clean β-Si$_{3}$N$_{4}$(0001) slab, Si atom (bonded to 3 H and Si; 2.1 Å above the adsorbate-free surface's top heavy atom) of intact adsorbed Si2H6, surface coverage 0.67 nm⁻² by HSE06 ΔSCF on r2SCAN+rVV10 geometries (remark: not checked against measurements; the surface is metastable, as it has a lower form; at best metastable, as a reacted form is lower) → Si 2p3/2 core-level shift with respect to Si bound to 3 H and another Si in gaseous Si$_{2}$H$_{6}$ 0.22 eV
clean anatase TiO$_{2}$(101), Si atom (bonded to 2 N and 2 C) of intact adsorbed SiMe2(NMe2)2, surface coverage 0.86 nm⁻² by PBEsol ΔSCF on r2SCAN+rVV10 geometries (remark: not checked against measurements) → XPS chemical shift of Si 2p3/2 relative to silicon bonded to 2 N and 2 C in gaseous BDMADMS 0.98 eV
bixbyite-phase In$_{2}$O$_{3}$(111) after hydroxylation, with 3.4 OH/nm² in bridging positions, Si atom (in C4H12NSi; bonded to 2 H and N, and to O of the surface) of the adsorbed product of the step O-H* + SiH2(NEt2)2 → O-SiH2(NEt2)* + HNEt2, surface coverage 0.56 nm⁻² by r2SCAN ΔSCF on r2SCAN+rVV10 geometries (remark: not checked against measurements; the product may have lower forms) → Si 2p3/2 core-level shift (CLS) vs. gas-phase BDEAS Si bonded to 2 H and 2 N -0.88 eV, initial-state part of the Si 2p3/2 shift (relative to Si bonded to 2 H and 2 N in gaseous SiH2(NEt2)2) 0.10 eV, final-state (screening) part of the Si 2p3/2 shift (relative to Si bonded to 2 H and 2 N in gaseous SiH2(NEt2)2) -0.98 eV
Ru(0001) surface with a 1/4 ML p(2×2) oxygen adlayer in hcp hollow sites, Si atom (bonded to C and 3 Cl) of intact adsorbed SiMeCl3, surface coverage 0.99 nm⁻² by PBEsol ΔSCF on r2SCAN+rVV10 geometries (remark: not checked against measurements; at best metastable, as a reacted form is lower) → core-level Si 2p3/2 binding-energy shift (relative to Si bonded to C and 3 Cl in gaseous SiMeCl3, after adding the adsorbate-free surface's work function) -1.15 eV
bare Cu2O(111), Si atom (in C3H7Cl2Si; bonded to C and 2 Cl, and to O of the surface) of reacted Si(nPr)Cl3 (split into C3H7Cl2Si (on Cu and O) and Cl (on Cu)), coverage 0.81 per nm² by r2SCAN ΔSCF on r2SCAN+rVV10 geometries (remark: not checked against measurements; another termination may be more stable; the surface is metastable, as it has a lower form; includes a rearrangement of the slab; other products may be lower; less sure, as electrons probably drifted into a level that the hole pulls down) → core-level Si 2p3/2 binding-energy shift (relative to Si bonded to C and 3 Cl in gaseous Si(nPr)Cl3) -1.06 eV, final-state (screening) part of the Si 2p3/2 shift (relative to Si bonded to C and 3 Cl in gaseous Si(nPr)Cl3) -1.64 eV
bare Al(111), Si atom (in Cl5Si2; bonded to 2 Cl and Si, and to Al of the surface) of reacted Si2Cl6 (split into Cl5Si2 (on Al) and Cl (on Al)), coverage 0.91 per nm² by RPBE ΔSCF on r2SCAN+rVV10 geometries (remark: not checked against measurements; other products may be lower) → Si 2p3/2 binding energy shift with respect to Si bound to 3 Cl and another Si in gaseous Si$_{2}$Cl$_{6}$ (adsorbate-free surface's work function added) -3.97 eV
bare TiN(100), Si atom (bonded to C and 3 Cl, and to N of the surface) of intact adsorbed SiMeCl3, coverage 0.86 per nm² by PBEsol ΔSCF on r2SCAN+rVV10 geometries (remark: not checked against measurements; at best metastable, as a reacted form is lower) → core-level Si 2p3/2 binding-energy shift (relative to Si bonded to C and 3 Cl in gaseous SiMeCl3, after adding the adsorbate-free surface's work function) -3.86 eV
Si$_{0.5}$Ge$_{0.5}$(100) slab with one Si-bound OH and one Ge-bound H per dimer, alternating between the two sides of the row, Si atom (in H2ISi; bonded to 2 H and I, and to Ge of the surface) of reacted SiH2I2 (split into H2ISi (on Ge) and I (on Si)), surface coverage 0.82 nm⁻² by PBEsol ΔSCF on r2SCAN+rVV10 geometries (remark: not checked against measurements; one random arrangement of the alloy; other products may be lower) → Si 2p3/2 BE shift relative to gas-phase SiH$_{2}$I$_{2}$ (Si bonded to 2 H and 2 I) -2.78 eV
pristine monoclinic HfO$_{2}$(001), Si atom (in H5Si2; bonded to 2 H and Si, and to O of the surface) of reacted Si2H6 (split into H5Si2 (on Hf and O) and H (on Hf)), surface coverage 0.95 nm⁻² by HSE06 ΔSCF on r2SCAN+rVV10 geometries (remark: not checked against measurements; the surface is metastable, as it has a lower form; other products may be lower) → Si 2p3/2 core-level shift with respect to Si bound to 3 H and another Si in gaseous Si$_{2}$H$_{6}$ 0.54 eV